Formula & Symmetry & Case & Theory & Lattice thermal conductivity along the a axis within a single 100 nm grain [W/(m K)] & Intragranular κ$_{lat}$ along the b axis (grain size 100 nm) [W/(m K)] & Lattice contribution to the thermal conductivity along c within one grain of size 100 nm [W/(m K)] \\
\hline
AgZnPdF$_{6}$ (silver zinc palladium fluoride) & C2/c & for T = 300 K & DFT (r2SCAN) & 1.4 & 1.6 & 0.81 \\